Simulation summary

## cubic CeAu2Al intermetallic in Fm-3m, in the CeAu2In lattice
PBEsol+SOC results
remark: doubtful: the average over energy may be far from the value at the Fermi level itself, and can even change the other way
N(E) within ~0.2 eV of E$_F$: 1.674 states/eV per atom

## Cu$_3$Al in #25
GGA-PBEsol results
resistivity ρ at 300 K: 4.5 μΩ·cm

## BaSr$_2$CaPd in #123
GGA-PBEsol results
remark: without LO-TO splitting
maximum zone-center phonon frequency (no LO-TO splitting): 176 cm^-1

## Ca$_2$Rh$_3$Ni in #166
vdW-DF-cx results
N(E) within ~0.2 eV of E$_F$: 0.912 states/eV per atom

## Mg$_4$IrAgSn$_2$ in #187
PET-OMAD-S (machine-learned potential) results
lowest optical phonon frequency at Γ (imaginary shown as negative): 13.34 cm^-1

## ZrGe$_2$N$_4$ in #160
GGA-PBEsol results
remark: doubtful
ε$_s$: 30.9

## alpha-arsenic telluride in #12, -3% uniaxial strain along [001]
SCAN+rVV10 results
calculated VBM–CBM gap: 0.41 eV
lab value: unstrained As2Te3 (C2/m): band gap 1.0 eV (298 K)

## La$_2$TeSeO$_6$F$_2$ in #1
HSE results
remark: doubtful: it includes the strain energy of another functional's geometry
energy of mixing ΔE$_{mix}$ (reference states: LaSeO$_3$F and LaTeO$_3$F, both in space group P-1): 2.431 meV atom⁻¹

## α-aluminum
GGA-PBEsol results
remark: doubtful
speed of sound (longitudinal, polycrystalline): 6.658 km/s
isotropic aggregate V$_S$: 3.325 km/s
Debye temperature derived from elastic moduli: 438.4 K
lab value: longitudinal speed of sound 6300 m/s (mean value), transverse speed of sound 3100 m/s, or 3.1 km/s (fcc, 293 K), Debye temperature 398 K (calorimetric, fitted to heat capacity curve)

## SnFe3Ge2 in P6/mmm, -1% uniaxial strain along [11-20]
PBEsol+DMFT results
calculated VBM–CBM gap: 0.00 eV

## W$_4$Rh in #166, on the lattice of Nb4Rh
r2SCAN+SOC results
N(E) within ~0.2 eV of E$_F$: 1.222 states/eV per atom

## SrMnRuP$_2$ in #119
r²SCAN results
remark: not the ground state; doubtful: it relaxed to a cell whose proportions differ from the given one's by over 8%
heat of formation: -0.93 eV/atom

## ordered Mg$_{0.25}$Zn$_{0.25}$Cd$_{0.25}$Hg$_{0.25}$Se in #82
r²SCAN results
remark: without LO-TO splitting
maximum zone-center phonon frequency (no LO-TO splitting): 275 cm^-1

## BaSrCdAs2 in Cmc21, -3% biaxial strain in the (001) plane, other dimensions held
PET-OMat-S (machine-learned potential) results
lowest optical phonon frequency at Γ (imaginary shown as negative): 61.85 cm^-1

## HfZrCTe in #187
WC results
N(E) within ~0.2 eV of E$_F$: 0.232 states/eV per atom

## RbBeP in P63/mmc
r²SCAN results
harmonic average of the effective mass of holes over crystal directions: 0.413 m_0

## MnAlSn in #107
MACE-MPA-0 (machine-learned potential) results
average volume per atom: 17.0 A^3/atom

## ordered AuPTe$_{0.5}$Se$_{1.5}$ in #1
HSE06+D3(BJ) results
calculated VBM–CBM gap: 0.00 eV

## β-cristobalite SiO2 in I-42d, -0.8% biaxial strain in the (001) plane
MACE-MPA-0 (machine-learned potential) results
energy relative to the unstrained structure: 0.279 meV atom⁻¹
avg. in-plane stress (+ = tension): -0.355 GPa

## ordered Lu$_3$Al$_{0.5}$Ga$_{0.5}$N in #225
PET-OMat-S (machine-learned potential) results
Voigt–Reuss–Hill shear modulus: 72.37 GPa
Hill-averaged Young's modulus: 173.2 GPa
single-crystal elastic constant C11: 194.9 GPa
single-crystal elastic constant C12: 45.09 GPa
single-crystal elastic constant C44: 70.71 GPa
ν (Hill average): 0.196

## TiNH in #216, on the lattice of ZrNH
r²SCAN results
calculated VBM–CBM gap: 0.69 eV

## Cu$_2$GeSe$_2$Te in #44
r²SCAN results
calculated VBM–CBM gap: 0.00 eV

## molybdenum trioxide (MoO$_3$) in #57
r²SCAN results
maximum zone-centre vibrational frequency of the computational cell: 1019 cm^-1

## AuSn2Sb in C2/m
WC results
N(E) within ~0.4 eV of E$_F$: 0.453 states/eV per atom